Simulation summary

formula & symmetry & system & method & result \\
\hline
V2MoIr & Fm-3m & W substituting for V, 1 in 16 & r²SCAN & unit-cell parameter a 6.074 angstrom; average nearest-neighbor distance at the 8-coordinate dopant site 2.671 angstrom; ΔV/V (per-atom volumes) 0.809 % \\
Ti2GaC & R3m & - & WC & formation enthalpy -0.80 eV/atom \\
Ta2AuAl & P4/mmm & - & MACE-MPA-0 (machine-learned potential) & lowest q = 0 optical phonon frequency ν_opt (minus sign if imaginary) 75.93 1/cm \\
PtNi3CuAl3 & P4mm & - & r2SCAN+rVV10 & density of electronic states g(E) within roughly 0.4 eV on either side of the Fermi level 0.409 states/eV per atom \\